Simulation summary

crystal, case, functional, remark, result
a-Al2O3 with a surface OH coverage of 7.2 per nm², "reaction SiMe2(nOct)(NMe2) → SiMe2(nOct)* + NMe2* (SiMe2(nOct)(NMe2) = (dimethylamino)dimethyl(octyl)silane), 2.22 nm² cell", r²SCAN+rVV10, one patch of a glass that a learned potential made; other bonds change too; the slab has a lower form, Si–O bond length of the newly formed bond in the product 1.67 Å; N–Al bond length of the newly formed bond in the product 1.85 Å
the gas-phase dissociative electron attachment e⁻ + InOCl → InO⁻ + Cl, -, PBE0-D3(BJ)//ωB97X-D3(BJ), not checked against measurements, 0 K thermochemical threshold energy 1.08 eV
amorphous In-Ga oxide (In:Ga = 1:2), "O atom (bonded to 3 Ga; to 1 In and 2 Ga without the defect; 2.38 Å from the defect) at an O vacancy holding two H (charge +2; as one H on metal and a hydroxyl; the missing O was bonded to 4 Ga; nearest metals Ga at 1.8 Å, Ga at 2.0 Å, Ga at 2.2 Å, Ga at 2.2 Å and Ga at 3.3 Å)", r2SCAN, "not checked against measurements; a learned potential made the glass; without the cell's charged background, about 0.2 eV higher per unit of positive charge; with the core hole its sign may differ", "initial-state contribution to the O 1s binding energy shift from the average over O atoms in the defect-free film 0.25 eV; ΔEB(O 1s, initial state) with respect to the same site in the defect-free cell 0.21 eV"
m-HfO2, "N in an interstitial position, in its lowest form at each charge", DD-r²SCAN, not checked against measurements, "relaxation volume in charge state +2 with the Fermi level at the valence band maximum 3.7 Å³; relaxation volume for q = +2, EF at the CBM 6.2 Å³"
amorphous In-Ga oxide (In:Ga = 1:5), "O atom (bonded to 1 In and 2 Ga; 3.37 Å from the defect) at an O vacancy (charge +2; the missing O was bonded to 1 In and 2 Ga; nearest metals Ga at 2.0 Å, In at 2.4 Å, Ga at 2.5 Å, Ga at 3.4 Å and Ga at 3.7 Å)", HSE06 on r²SCAN geometries, such values missed their lab check; a learned potential made the glass; the structure isn't a minimum in HSE06; includes a lasting rearrangement of the glass, ¹⁷O quadrupole coupling C_Q (eQV_zz/h) 5.77 MHz
"InMe3 adsorbed on dried amorphous SiO2, with strained, exposed Si and 1.4 free OH per nm²", "coverage 0.69 per nm², intact", HSE06-D3//r²SCAN+rVV10, "the same calculation in r2SCAN+rVV10 missed its lab check; one small patch, and a learned potential made the glass; the surface is metastable, as it has a lower form; at best metastable, as a reacted form is lower in r2SCAN+rVV10", adsorption energy E_ads (negative = exothermic) -0.90 eV
C adsorbed on the Al-terminated (100) surface of θ-CuAl2 (one atom per cell), "cut with its top layer 1.09 Å above the next (Al) layer, 115 Å² surface cell", r2SCAN, the bare face reconstructs in this cell, average interfacial Al-C bond length (added atoms to substrate) 2.04 Å
gas-phase dissociative ionization e⁻ + TiCl2(OMe)2 → TiCl2(OMe) + OCH3⁺ (rearranged) + 2 e⁻, -, PBE0-D3(BJ)//ωB97X-D3(BJ), not checked against measurements, 0 K thermochemical threshold energy 11.19 eV
amorphous InGaZnO4 of low density (5.24 g/cm³), "Zn atom (bonded to 4 O; to 5 O without the defect; 3.90 Å from the defect) at an O vacancy holding two H (charge +2; as one H on metal and a hydroxyl; the missing O was bonded to 2 Ga and 1 Zn; nearest metals Ga at 1.9 Å, Ga at 1.9 Å, Zn at 2.6 Å, In at 3.6 Å and Ga at 3.8 Å)", HSE06 on r²SCAN geometries, such values missed their lab check; a learned potential made the glass, ⁶⁷Zn quadrupole coupling C_Q (eQV_zz/h) 23.8 MHz
bare TiN(100), "reaction [CH3O]* + Ru(EtCp)(dmpd) → dmpd* + [CH3O]Ru(EtCp) (Ru(EtCp)(dmpd) = (2,4-dimethylpentadienyl)(ethylcyclopentadienyl)ruthenium) at a full inhibitor layer of trimethoxy(propyl)silane (bound by Si(nPr)(OMe)3 → SiC5H13O2* + CH3O*; 1.7 per nm²), 1.78 nm² cell", r²SCAN+rVV10, "not checked against measurements; from a constrained structure, not a true saddle", transition-state energy referenced to the reactants at infinite separation 4.43 eV
ruthenium (0001) surface with a quarter of its top-layer atoms replaced by indium, -, PBEsol, the added element's arrangement is assumed, work function Φ 4.70 eV
α-Si3N4, C in an interstitial position, DD-RSH-CAM, a lower state may be missing; the carriers may be the host's own; a charge may not be stable; this method missed its lab check, (+4/+2) level relative to the valence band maximum 0.60 eV; (+4/+2) level's depth below the conduction band minimum 6.65 eV
substitutional H at the Ni site 1.7 Å below the Ni/Si-terminated NiSi(111) surface, "axes b < a < c, H sits at the side of the vacancy, whose formation is included", rev-vdW-DF2, this method missed its lab check on pure metals, "substitution energy (H taken from gaseous ½ H2, Ni returned to ferromagnetic solid Ni) 1.79 eV; E_seg (vs. equivalent site 4.0 Å deep, negative when this site is preferred) -0.59 eV"
"Y-doped monoclinic Hf0.5Zr0.5O2 (P21/c) with 6.25% of cation sites doped, charge-compensating O vacancies on 1.56% of O sites and uncompensated O vacancies on a further 1.56%", "stress-free, one quasi-random Hf15Zr15Y2O62 cell", r²SCAN+rVV10, -, monoclinic angle β 99.1 deg; average volume per cation 35.04 Å³
a free-standing (110) film of 6 cation layers cut from tetragonal (P42/nmc) ZrO2, "indexed on a 3.6 × 3.6 × 5.2 Å cell, at -3% biaxial strain, bare", r²SCAN+rVV10, not checked against measurements; it may have no barrier to the lower form; only metastable, "specific surface energy (mean of both faces, relative to the equally strained crystal) 1.93 J/m^2; relative energy (unstrained monoclinic P21/c bulk taken as zero) 651.0 meV per cation; excess energy over the most stable geometry identified for the same slab 121 meV per cation; absolute difference in E_vac between the top and bottom surfaces 0.00 eV"
Si (Fd-3m) with As on 3.12% of the Si sites (1.5×10²¹ cm⁻³), "periodic array of neutral dopants, at the undoped r2SCAN lattice, no spin-orbit coupling", LAK on r²SCAN geometries, not checked against measurements, Fermi level position above the conduction band edge of the undoped host in the rigid-band approximation (RBA) at the same electron count 0.341 eV; D(EF) for rigid bands of the pure host at matched electron density 8.1e+21 per eV per cm³